| compound | space group | theory | volume [Å³/atom] |
|---|---|---|---|
| Cd5SSe3Te | R3m | PET-OMat-S (machine-learned potential) | 24.1 |
| Lu2Sc6SbAs7 | No. 44 | SG4 | 21.0 |
| NbRu5Al4 | No. 123 | DFT (PBEsol) | 13.7 |
| HgAg4As2 | No. 166 | PET-OMat-S (machine-learned potential) | 19.7 |
| AgInSeS | No. 160 | HSE06 hybrid DFT | 21.4 |
| AgCuZnSnTe4 | No. 5 | PET-OMAD-S (machine-learned potential) | 29.7 |
| CaCoNiGe2 | No. 119 | PET-OMat-S (machine-learned potential) | 16.6 |
| Ti2Fe2RhPdAl2 | No. 115 | PET-OMat-S (machine-learned potential) | 13.5 |